Calculated properties

According to r2SCAN+rVV10, a free-standing (001) film of 6 cation layers cut from antipolar orthorhombic (Pbca) HfO2 (indexed on a 10.0 × 5.2 × 5.0 Å cell, in-plane lattice relaxed, with areas as cut, bare) (remark: not checked against measurements; the k-mesh can miss a band edge) has an electron affinity (from the bulk band edge, mean of both faces) of 2.94 eV.